Simulation summary

crystal	system	method	remark	quadrupole coupling C_Q of ¹¹⁵In [MHz]	field-gradient asymmetry η
non-crystalline InGaZnO4	In atom (bonded to 5 O; 3.83 Å from the defect) at interstitial H (charge +1; as a hydroxyl; nearest metals In at 2.4 Å, In at 2.6 Å, Ga at 2.9 Å, In at 3.0 Å and Ga at 3.1 Å)	r2SCAN	such values missed their lab check, which had only other elements; a learned potential made the glass	190	0.30